| formula | case | functional | remark | BE(C 1s) relative to E_vac of the surface prior to adsorption (single-line experimental calibration) [eV] |
|---|---|---|---|---|
| am-SiO2 with a surface OH concentration of 4.1 per nm² | C atom (in a molecule with no bond to the surface; bonded to 3 H and C; C-C 1.50 Å; one of 2 alike) of intact adsorbed (2,4-dimethylpentadienyl)(ethylcyclopentadienyl)ruthenium, coverage 0.69 per nm² | r²SCAN ΔSCF on r²SCAN+rVV10 geometries | its lab check passed, but had no case like this; one small patch, and a learned potential made the glass; the surface is metastable, as it has a lower form | 290.35 |